DFT results

Crystal & System & Functional & Remark & Ga 2p core-level binding energy shift relative to the Ga average in the defect-free film [eV] \\
\hline
amorphous 1:2:1 indium-gallium-zinc oxide & Ga atom (neighbours O at 1.79, 1.83, 1.88 and 1.90 Å; nearest metal In at 2.91 Å), defect-free, melt-quenched sample 3 & HSE06 ΔSCF on r2SCAN geometries & not checked against measurements; a learned potential made the glass & -0.02 \\